Simulation summary

PET-MAD-S 1.6 (machine-learned potential) gives NaInPH (space group #186) a ΔEf of -0.35 eV/atom.

PET-OMat-S (machine-learned potential) gives Sr2GaSe4 (space group #14) a ΔEf of -1.38 eV/atom.

MS1 predicts that Cr4MoN3 (space group #194) (remark: not the ground state; doubtful: it includes the strain energy of another functional's geometry) has a ΔEf of -0.27 eV/atom.

PET-OMat-S (machine-learned potential) gives CaIn2Te4 (space group #97) a ΔEf of -0.64 eV/atom.

HSE06 predicts that Ga3AlPSb3 (space group Pmm2) has a ΔEf of -0.30 eV/atom.

SG4 predicts that InAu2Sb (space group #11) (remark: doubtful: it includes the strain energy of another functional's geometry) has a ΔEf of -0.11 eV/atom.

LDA gives Ga6N2P3As (space group #8) (remark: doubtful: it includes the strain energy of another functional's geometry) a ΔEf of -0.40 eV/atom.

PET-OMAD-S (machine-learned potential) predicts that InTe2 (space group #12) has a ΔEf of -0.18 eV/atom.

PBEsol gives PdMn (space group #123) (remark: doubtful: the run may have ended in a false, metastable or unconverged electronic or spin state) a ΔEf of -0.18 eV/atom.

AM05 predicts that Co7Al (space group #225) has a ΔEf of -0.07 eV/atom.

SCAN+rVV10 gives CuInSeS (space group #81) (remark: doubtful: it includes the strain energy of another functional's geometry) a ΔEf of -0.56 eV/atom.

r2SCAN gives CrPtF6 (space group #2) (moments aligned ferromagnetically) (remark: doubtful: it includes the strain energy of another functional's geometry) a ΔEf of -2.15 eV/atom.